First-principles data

## Mo3Al [Pm-3n], O_i, most stable site, O taken from H2O with release of H2
RPBE on rescaled r²SCAN geometries results
remark: not checked against measurements
solution energy without ZPE correction: 2.73 eV
solution energy E_sol with r²SCAN ZPE: 2.55 eV

## AlCpI2 adsorbed on Al/Co-terminated CoAl(110)
detailed balance with unit sticking on rev-vdW-DF2 results
remark: this method missed its lab check on binding energies; a bond is so stretched that an adsorbate may be little more than its pieces; close to its periodic image, so may depend on the cell's size
desorption rate constant at 200 °C, log10(k/s⁻¹): -24.9
desorption rate constant at 300 °C, log10(k/s⁻¹): -17.1
desorption rate constant at 400 °C, log10(k/s⁻¹): -11.7

## H interstitial in amorphous In-Ga-O (In:Ga = 3:1), 180-atom sample no. 8, Fermi level at the conduction band minimum, against ½H2
DD-PBE0 results
remark: a learned potential made the glass; not checked against measurements
min. E_f over sites (charge state +1): -1.26 eV
formation energy of the charge -1 defect at its most stable site, with only hydrides counted in the -1 state: 0.97 eV

## In-Zn-O in the amorphous phase (In:Zn at. ratio 1:1), Zn atom (bonded to 4 O; 2.87 Å from the defect) at an O vacancy holding one H (charge -1; as H on metal; the missing O was bonded to 3 In and 1 Zn; nearest metals In at 1.7 Å, In at 2.3 Å, In at 2.5 Å, In at 2.5 Å and Zn at 3.5 Å)
HSE06 on r²SCAN geometries results
remark: such values missed their lab check; a learned potential made the glass; it may ionize in a larger cell; metals trap two of the electrons, and in HSE06 such forms are almost never as stable as charge +1
nuclear quadrupole coupling constant C_Q of ⁶⁷Zn: 29.4 MHz

## isolated Mo⁰–Cd⁰ atom pair, lowest electronic state found, positive if the Cd end is positive
scalar-relativistic r²SCAN results
dipole moment at a separation of 0.8 Å: -3.52 D
dipole moment at a separation of 0.9 Å: -3.91 D
dipole moment at a separation of 1 Å: -4.39 D
dipole moment at a separation of 1.1 Å: -4.76 D
dipole moment at a separation of 1.2 Å: -4.84 D
dipole moment at a separation of 1.3 Å: -4.45 D

## hydroxylated (-111) face of monoclinic-phase HfO2 bearing 2.3 terminal and 2.3 bridging OH groups per square nanometer, surface Hf atom (bonded to 6 O, and to O of the adsorbate; 1.6 Å below the adsorbate-free surface's top heavy atom; one of 2 alike) beside the adsorbed product of the step O-H* + Hf(OiPr)4 → O-Hf(OiPr)3* + iPrOH, coverage 0.76 per nm²
r²SCAN+rVV10 results
remark: the product may have lower forms
smallest bonded Hf–O distance: 2.02 Å
distance from Hf to its farthest bonded O neighbor: 2.22 Å
Hf(surface)-O(adsorbate) bond distance: 2.18 Å

## amorphous Si3N4 with 4.3×10¹⁴ cm⁻² NH2 and 4.3×10¹⁴ cm⁻² NH, reaction N-H* + AlHMe2 → N-AlMe2* + H2 (AlHMe2 = hydridodimethylaluminium), 1.16 nm² cell
r²SCAN+rVV10 results
remark: one patch of a glass that a learned potential made; the slab has a lower form
H-H separation at the saddle point (bond formed in the reaction): 0.95 Å
Al–N separation at the saddle point for the bond that forms: 1.84 Å
N–H separation at the saddle point for the bond that breaks: 1.41 Å
Al–H separation at the saddle point for the bond that breaks: 1.77 Å
lower bound on ν_imag of the transition state: 485 cm⁻¹
zero-point energy of the transition state less that of the separated reactants: 0.00 eV

## (101)-oriented TiO2/ZrO2 superlattice in the rutile structure, 1 and 1 cation planes in turn, stress-free, space group Pc, the ideal rutile cell's axes
PBEsol on r²SCAN+rVV10 geometries results
remark: not checked against measurements
mean O Born charge Z* parallel to a: -2.78 e
mean oxygen dynamical effective charge along the b axis: -2.90 e
mean cc component of the Born effective charge tensor of O: -3.38 e

## the aqueous cleavage of the Ge-Si bond of GeH(GeH3)2-SiH3 (a cluster model of SiGe) by HF2⁻, 3 further explicit waters, etchant at 1 mol/L, direct path with no adduct
ωB97M-V/SMD//B3LYP-D4 results
remark: this method missed its lab check; ωB97M-V's barriers for Ge and SiGe are far above those from measured etch rates
gas-phase electronic contribution to the activation free energy at 25 °C: 88.9 kJ mol⁻¹
implicit-solvent correction to the activation free energy at 25 °C: 47.2 kJ mol⁻¹
ΔZPVE term in ΔG‡ (25 °C): -9.7 kJ mol⁻¹
thermal enthalpy part of the Gibbs energy barrier at 25 °C: 2.1 kJ mol⁻¹
entropic barrier −TΔS‡ at 25 °C: 49.5 kJ mol⁻¹

## gaseous Ir(N2)⁺, cation of: (dinitrogen)iridium
ωB97M-V//ωB97X-D3(BJ) results
ground-state spin multiplicity (2S + 1): 3

## cubic CsHgCl3 [Pm-3m], r2SCAN structure
r²SCAN + Boltzmann transport with a constant mean free path results
remark: not checked against measurements; without dispersion, so weakly bound layers or chains may lie too far apart; its Fermi surface is small, so slight doping could change this greatly; it has a gap, or nearly one, in some functional, so may be no metal
transverse orbital magnetoresistance Δρ/ρ at Bλ = 100 T nm (averaged over three axes): 4.7 %
transverse orbital magnetoresistance Δρ/ρ at Bλ = 1000 T nm (averaged over three axes): 120 %
orbital contribution to the longitudinal magnetoresistance at Bλ = 100 T nm, averaged over x, y and z: 0.15 %
orbital contribution to the longitudinal magnetoresistance at Bλ = 1000 T nm, averaged over x, y and z: 0.60 %

## the gas-phase reaction NbCl5 → NbCl4 + Cl
a collision-limit estimate on r²SCAN-D4//PBE0-D3(BJ) with Lindemann falloff results
remark: not checked against measurements
log10(k_max / s⁻¹) at 300 °C in 100 Pa N2, with k_max an upper bound on the rate constant: -10.3